DFT results

With r2SCAN, we obtain for YNi$_{4}$Cu (space group P-6m2, hexagonal) a formation energy from the elements of -0.27 eV/atom.
With r2SCAN, we obtain for a (101)-oriented LaCoSi$_{3}$ surface (space group I4mm, tetragonal) (NSP calculation) an E$_{surf}$ of 1.43 J m-2.
With RPBE against the same mixture, we obtain for InTiAsO$_{6}$ (space group P312, trigonal) (compare: mixture) a ΔE$_{RPBE}$ vs. competing-phase mixture of 77 meV per atom.
With HSE06, we obtain for Rb$_{2}$CuHS$_{2}$ (space group P2$_{1}$/m, monoclinic) a theoretical minimum direct band gap of 2.75 eV.
With HSE06 with charge correction, we obtain for Li–O in 10 nm of Al4Ga14In18N36 a trap energy E$_{T}$ − E$_{V}$ of 0.7924 eV.
Calculations on Tl$_{3}$ZnF$_{5}$ (space group P-43m, cubic) with r2SCAN yield a crystallographic density D$_{x}$ of 6.80 g/cc, a signed distance to the hull of all other phases (positive above) of 97 meV per atom and a cohesive energy of the solid of 3.40 eV/atom.
Calculations on NbSiSb (space group P4/nmm, tetragonal) with r2SCAN yield a volume per atom of 18.3 Å3/atom.
With r²SCAN+rVV10, we obtain for CsPd3Tl2 (space group P-3m1) a formation energy from the elements of -0.17 eV/atom.
With r2SCAN, we obtain for TmAgS$_{2}$ (space group I4$_{1}$md, tetragonal) (remark: 4f moments left out) a magnetic moment of 0.00 μ_B/atom.
With r²SCAN+rVV10, we obtain for TmCuTe$_{2}$ (space group P3m1, trigonal) a lowest energy change on exchanging the positions of two dissimilar atoms of 2.38 eV.
Calculations on Co$_{2}$Ni$_{3}$RuP$_{3}$ (space group Amm2, orthorhombic) with r2SCAN yield a theoretical energy gap of 0.00 eV.
With r2SCAN, we obtain for Zr$_{3}$Nb$_{2}$Si$_{3}$ (space group P6$_{3}$/mcm, hexagonal) a magnetic moment of 0.00 μ_B/atom.
With r2SCAN, we obtain for Ac2CuSi2 (space group Cmcm) a crystallographic density D$_{x}$ of 7.49 g/cc, a cohesive energy of the solid of 4.67 eV/atom and an electronic density of states at the Fermi level N(E$_{F}$) of 0.538 per eV per atom.
When TlInSe2 (I4/mcm) is measured, the band gap is 1.2 eV (indirect). Calculations on TlSe-type TlInSe$_{2}$ with HSE06 yield a theoretical energy gap of 1.10 eV.
With r2SCAN, we obtain for ScZnPS (space group P3m1) a volume per atom of 19.3 Å3/atom.
Calculations on Sr2YSbO6 (space group C2/m) with r2SCAN yield a volume per atom of 14.1 Å3/atom.
Calculations on a (001)-oriented HfGeTe surface (space group P4/nmm, tetragonal) with learned potential, on a structure that it relaxed and DFT didn't yield an E$_{ads}$(H) (MLIP relaxation and energy) of 0.81 eV, an OH adsorption energy from relaxation with a machine-learned potential of 0.88 eV and a hydrogen adsorption energy minus OH adsorption energy, relaxed and evaluated with a machine-learning interatomic potential of -0.08 eV.
With r2SCAN, we obtain for a (311)-oriented ThAu$_{4}$Pb surface (space group F-43m, cubic) an E$_{surf}$ of 0.78 J m-2.
With VASP (PBEsol with hybrid band edges), we obtain for CuGaSe$_{2}$ with Na impurities at 10^18.5 cm⁻³, obtained under growth conditions of T = 550 °C, anion share 1 and Cu share 0.3 a log10 p (cm^-3) of 17.05, a log10 of the solubility limit in cm⁻³ of 19.26 and a supersaturation Δμ of -0.125 eV.
Experiment gives CrOCl (Pmmn) a density of 3.5 g/cm³. Calculations on CrOCl (space group Pmmn) with r²SCAN+rVV10 yield a crystallographic density D$_{x}$ of 3.64 g/cc and a cohesive energy of the solid of 4.70 eV/atom.
With RPBE, we obtain for Ni3Pd/Ni(111) at +2% strain, 170 °C a min. ΔE$_{ex}$ with the 2nd layer of 0.56 eV and an adsorption energy of CO of -1.34 eV.
Calculations on the (100) surface of HfBe (space group Pm-3m) with r²SCAN+rVV10 yield an E$_{surf}$ of 2.87 J m-2.
With PBE, we obtain for a (331)-oriented LaAg$_{2}$In surface (space group Fm-3m, cubic) an E$_{surf}$ of 0.89 J m-2.
Calculations on TiN gate on 2.1 nm HfO$_{2}$ over a 0.5 nm SiO$_{2}$ interfacial layer (1 N incorporated in the O plane, 4 Hf in the contact plane, 2 of the second-plane sites vacant) with PBEsol rigid separation yield an interfacial separation energy of 5.64 J m-2.